DFT results

V₉Ti₂Re in Cmmm, (010) in-plane biaxial strain of +2% / r2SCAN / computed band gap: 0.0 eV